DFT results

Formula, Case, Functional, Remark, Result
amorphous phase of InGaZnO4 (270 K/ps quench), "In atom (neighbours O at 2.07, 2.12, 2.17, 2.18 and 2.20 Å; nearest metal In at 3.29 Å; 6.44 Å from the defect) at an O vacancy holding one H (charge 0; as H on metal; the missing O was bonded to 2 In and 1 Zn; nearest metals In at 2.0 Å, Zn at 2.1 Å, In at 2.6 Å, Ga at 3.2 Å and Ga at 3.3 Å)", HSE06 on r2SCAN geometries, a learned potential made the glass; it may ionize in a larger cell; this form is never the stable one in HSE06, spin-up minus spin-down s-electron count in the atomic PAW sphere 0.009 electrons; p spin population ρ_p inside the atom's PAW sphere 0.003 electrons; d-orbital spin population in the atom's PAW sphere 0.000 electrons
amorphous gallium-zinc oxide (2:1 Ga:Zn), "O atom (neighbours Ga at 1.90 Å (which has 4 O), Ga at 1.91 Å (5 O), Ga at 1.94 Å (3 O); 3.02 Å from the defect) at an O vacancy holding one H (charge 0; as H on metal; the missing O was bonded to 2 Ga and 2 Zn; nearest metals Zn at 1.9 Å, Ga at 2.0 Å, Zn at 2.4 Å, Ga at 2.4 Å and Zn at 3.4 Å)", HSE06 on r2SCAN geometries, a learned potential made the glass; it may ionize in a larger cell; this form is never the stable one in HSE06, spin-up minus spin-down s-electron count in the atomic PAW sphere 0.012 electrons; p spin population ρ_p inside the atom's PAW sphere 0.040 electrons
amorphous oxide with a metal composition of In:Ga:Zn = 1:3:2, "Ga atom (neighbours O at 1.83, 1.84, 1.88 and 1.89 Å; nearest metal Zn at 2.89 Å; 4.05 Å from the defect) at an O vacancy holding one H (charge 0; as H on metal; the missing O was bonded to 1 In and 2 Ga; nearest metals Ga at 1.7 Å, In at 2.2 Å, Ga at 2.8 Å, Ga at 2.8 Å and Ga at 3.3 Å)", DFT (r2SCAN), a learned potential made the glass; this form is never the stable one in HSE06, spin-up minus spin-down s-electron count in the atomic PAW sphere 0.004 electrons; p spin population ρ_p inside the atom's PAW sphere 0.004 electrons; d-orbital spin population in the atom's PAW sphere 0.001 electrons
amorphous In-Ga-Zn oxide (In:Ga:Zn = 1:4:1), "Ga atom (neighbours O at 1.81, 1.86, 1.86 and 1.88 Å; nearest metal Ga at 3.00 Å; 4.4 Å from the defect) at an O vacancy (charge +1; the missing O was bonded to 2 Ga and 1 Zn; nearest metals Ga at 1.7 Å, Ga at 2.5 Å, Zn at 2.6 Å, Ga at 2.9 Å and Ga at 3.5 Å)", DFT (r2SCAN), a learned potential made the glass; it may ionize in a larger cell; this form is never the stable one in HSE06, spin-up minus spin-down s-electron count in the atomic PAW sphere 0.010 electrons; p spin population ρ_p inside the atom's PAW sphere 0.007 electrons; d-orbital spin population in the atom's PAW sphere 0.001 electrons